Simulation summary

Compound	Symmetry	Method	Voigt–Reuss–Hill shear modulus [GPa]	Young's modulus E in the Hill approximation [GPa]	Elastic stiffness constant C11 [GPa]	Elastic stiffness constant C12 [GPa]	Elastic stiffness constant C13 [GPa]	Elastic stiffness constant C33 [GPa]
BaMgO2	P4/mmm	MACE-MPA-0 (machine-learned potential)	52.14	130.9	139.7	60.14	52.78	198.7
PdPt5	No. 123	EAM (force field)	63.38	176.6	371.3	214.3	245.9	332.6